DFT results

Formula; Symmetry; Functional; Lowest optical-branch frequency at the BZ center (negative for an imaginary mode) [cm-1]
Mg2Hg2SSe3; P3m1, No. 156; PBEsol; 20.07